First-principles data

Compound, Space group, Functional, Lowest optical phonon at the zone centre (negative if imaginary) [cm⁻¹], Mean electronic relative permittivity, Long-wavelength refractive index (mean over directions)
Li2H4O2BrI, Pmm2, LDA, 49.41, 3.410, 1.847